Task: estimate the optB88-vdW//rev-vdW-DF2 result for Rh(CH3C(O)CHC(CH2)O)(C2H4)2 adsorbed on Rh(111) precovered with 15.9 Si per nm² (1.57 nm² cell) (remark: the same calculation in rev-vdW-DF2 missed its lab check on clean surfaces; it binds differently on the clean surface).
Answer: adsorption energy relative to that on the clean surface (positive = destabilized) 0.35 eV

Task: estimate the RPBE//rev-vdW-DF2 result for CH3CH(CH3)OH adsorbed on Ru(0001) precovered with 1.9 (EtCp) per nm² (1.59 nm² cell) (remark: the same calculation in rev-vdW-DF2 missed its lab check on clean surfaces; the clean surface's cell may differ in width).
Answer: adsorption energy relative to that on the clean surface (positive = destabilized) 0.32 eV

Q: What does RPBE//rev-vdW-DF2 give for MoO2Cl2 adsorbed on Mo(110) precovered with 23.2 B per nm² (1.12 nm² cell) (remark: the same calculation in rev-vdW-DF2 missed its lab check on clean surfaces; it may split as it lands)?
A: The adsorption energy relative to that on the clean surface (positive = destabilized) is 2.41 eV.

Q: What does RPBE//rev-vdW-DF2 give for NH2NH on Ir(111) with 1.9 preadsorbed MeCp ligands per nm² (A = 1.61 nm²) (remark: the same calculation in rev-vdW-DF2 missed its lab check on clean surfaces; the clean surface's cell may differ in width)?
A: The adsorption energy relative to that on the clean surface (positive = destabilized) is 0.66 eV.

Q: What does RPBE//rev-vdW-DF2 give for Al(CH3)3 adsorbed on Al-terminated θ-CuAl2(001) precovered with 2.2 acac per nm² (1.83 nm² cell, acac: acetylacetonate) (remark: the same calculation in rev-vdW-DF2 missed its lab check on clean surfaces; the layer has a lower arrangement that the search missed; the clean surface's cell may differ in width; it binds differently on the clean surface)?
A: The adsorption energy relative to that on the clean surface (positive = destabilized) is 0.53 eV.